Calculated properties

rMGGAC gives a (001)-oriented slab of CdCa2O3 (roughly 10 Å in thickness, a {110} face of the cubic parent, outermost calcium substituted with strontium) an ionisation energy of 2.69 eV. DFT (r2SCAN) gives MnInScSe3 (110) [Cmcm, #63] (7.4 Å thin film) (remark: not the ground state) an ionisation energy of 4.74 eV. DFT-PBEsol gives the (010) surface of Rb2HOBr [P21/m] (8.8 Å film) an ionisation energy of 4.64 eV. hybrid DFT (HSE06) gives Zn2CdMgO4 (100) [I-4m2, #119] (11.1 Å thin film) an ionisation energy of 5.21 eV. HSEsol predicts that an isolated sheet of SrGe2As2 [R-3m, #166] (2-layer slab) has an ionisation energy of 4.16 eV. hybrid DFT (HSE06) gives the (010) surface of PbCdSn2Te4 [C2/m] (8.8 Å film) an ionisation energy of 4.89 eV. MS-B86bl gives a (11-20)-oriented slab of ZnHgS2 (around 8 Å in thickness, indices relative to the ordered structure's axes, outermost S exchanged for Te) an ionisation energy of 5.36 eV. mBEEF predicts that CuMgNaF6 (11-20) [P312, #149] (10.3 Å thin film) (remark: doubtful: the run may have ended in a false, metastable or unconverged electronic or spin state) has an ionisation energy of 8.78 eV. BEEF-vdW gives AlInTe2 (11-20) [R3m, #160] (8.1 Å thin film) an ionisation energy of 5.14 eV. HSE06@PBE predicts that α-lithium iodate (10-10) (4.7 Å thin film) has an ionisation energy of 7.36 eV. DFT-PBEsol predicts that the (100) surface of Ba2YO3F [P4/nmm] (6.5 Å film) has an ionisation energy of 3.52 eV. hybrid DFT (HSE06) predicts that the (11-20) surface of LiBaP [P63/mmc] (9.0 Å film) has an ionisation energy of 3.20 eV. HISS gives the (001) surface of Bi2SSe2 [Pnma] (17.3 Å film) an ionisation energy of 5.96 eV. TASK predicts that trihafnium tetranitride (11-20) [R-3m, #166] (8.5 Å thin film) has an ionisation energy of 2.78 eV. hybrid DFT (HSE06) predicts that AuLaS2 (010) [C2/m, #12] (4.6 Å thin film) has an ionisation energy of 6.25 eV. HISS predicts that CdSr2Sb2 (100) [Cmc2_1, #36] (9.5 Å thin film) has an ionisation energy of 4.18 eV. revTPSS gives SnTiS4 (110) [Imma, #74] (10.0 Å thin film) an ionisation energy of 6.29 eV. hybrid DFT (HSE06) gives Au2KRb (110) [Amm2, #38] (10.0 Å thin film) an ionisation energy of 3.25 eV. WC predicts that Te substituting for S (site 1 of 3) in a sheet of Pt2S3Se (16.7% Te) (remark: doubtful) has an ionisation energy of 5.47 eV. hybrid DFT (HSE06) predicts that HgMgTe2 (110) [I-42d, #122] (9.1 Å thin film) has an ionisation energy of 5.86 eV. DFT-PBEsol gives a neutral oxygen-site vacancy (next to 2 Pt and 1 Sn) in a sheet of PtSnO4 (calculated in a cell of 36 atoms) (remark: doubtful) an ionisation energy of 7.13 eV. DFT (r2SCAN) predicts that CdK2GeSe4 (100) [I-42m, #121] (7.9 Å thin film) has an ionisation energy of 6.02 eV. DFT-PBEsol gives a sheet of SnAt2 an ionisation energy of 5.36 eV. DFT (r2SCAN) gives the (11-20) surface of CuCoS2 [R-3m] (14.9 Å film) an ionisation energy of 5.60 eV. DFT (r2SCAN) predicts that VCsI3 (10-10) [P6_3/mmc, #194] (6.9 Å thin film) (remark: not the ground state) has an ionisation energy of 3.88 eV. hybrid DFT (HSE06) predicts that RuNaRb2F6 (110) [Fm-3m, #225] (9.0 Å thin film) has an ionisation energy of 5.60 eV. r²SCAN+D4 gives B3NPAs (010) [Cm, #8] (7.4 Å thin film) an ionisation energy of 5.69 eV. DFT (r2SCAN) predicts that scandium at the neptunium position in a sheet of NpSeO5 (1-in-4 replacement) has an ionisation energy of 7.95 eV. hybrid DFT (HSE06) predicts that In2CuSe3Cl (010) [Cm, #8] (4.1 Å thin film) has an ionisation energy of 6.09 eV. r²SCAN+D4 predicts that the (0001) surface of La2O3 [R-3c] (10.3 Å film) has an ionisation energy of 2.84 eV. MVS predicts that LaO2 (010) [C2/m, #12] (8.2 Å thin film) has an ionisation energy of 3.76 eV. SCAN+rVV10 gives a sheet of InGa3TeSe3 [Cm] (2 layers) (remark: doubtful) an ionisation energy of 5.52 eV.